{"compound": "Hf3Si2", "space_group": "P4/mbm", "system": "V as a dilute alloying solute", "method": "r²SCAN", "enthalpy of dissolution per V atom [eV]": -0.15, "E_sol(V) at the solubility limit [eV]": 0.49, "change in crystal volume on incorporating a single vanadium impurity [Å³]": -6.8, "V–vacancy binding energy [eV]": 0.22}
{"compound": "CoIr2", "space_group": "Immm", "system": "V as a dilute alloying solute", "method": "r²SCAN", "enthalpy of dissolution per V atom [eV]": -1.63, "E_sol(V) at the solubility limit [eV]": 0.59, "change in crystal volume on incorporating a single vanadium impurity [Å³]": -1.8}
{"compound": "MgZr5N6", "space_group": "C2/m", "system": "V as a dilute alloying solute", "method": "r²SCAN", "enthalpy of dissolution per V atom [eV]": -1.32, "E_sol(V) at the solubility limit [eV]": 0.36, "change in crystal volume on incorporating a single vanadium impurity [Å³]": -4.2}
{"compound": "Zr3N", "space_group": "R-3c", "system": "V as a dilute alloying solute", "method": "r²SCAN", "enthalpy of dissolution per V atom [eV]": 0.93, "E_sol(V) at the solubility limit [eV]": 0.93, "change in crystal volume on incorporating a single vanadium impurity [Å³]": -6.7}
{"compound": "WRu3", "space_group": "P63/mmc", "system": "V as a dilute alloying solute", "method": "r²SCAN", "enthalpy of dissolution per V atom [eV]": -0.15, "E_sol(V) at the solubility limit [eV]": 0.53, "change in crystal volume on incorporating a single vanadium impurity [Å³]": -2.2}
{"compound": "YZr2N3", "space_group": "I4/mmm", "system": "dilute V solute", "method": "r²SCAN", "enthalpy of dissolution per V atom [eV]": -0.81, "E_sol(V) at the solubility limit [eV]": 0.42, "change in crystal volume on incorporating a single vanadium impurity [Å³]": -9.2}
{"compound": "NbRe", "space_group": "Cmmm", "system": "V as a dilute alloying solute", "method": "r²SCAN", "enthalpy of dissolution per V atom [eV]": -0.49, "E_sol(V) at the solubility limit [eV]": 0.26, "change in crystal volume on incorporating a single vanadium impurity [Å³]": -4.2}
{"compound": "ZrMoN", "space_group": "P4/nmm", "system": "V as a dilute alloying solute", "method": "r²SCAN", "enthalpy of dissolution per V atom [eV]": -0.67, "E_sol(V) at the solubility limit [eV]": 0.39, "change in crystal volume on incorporating a single vanadium impurity [Å³]": -5.4}